{"formula": "Fe_6 on F-terminated TiN(111), F filling every site of the next N layer", "case": "lowest-energy non-flat-lying structure", "xc": "r2SCAN+rVV10", "remark": "an idealized termination", "shortest Fe-Fe bond length in the cluster [angstrom]": 2.32, "shortest bond length to surface F [angstrom]": 2.15, "total Bader charge of the cluster [e]": 0.77, "net Hirshfeld spin moment of the cluster [μ_B]": 20.4, "adhesion energy of the cluster to the support, without cluster relaxation energy (positive = attractive) [eV]": 1.13}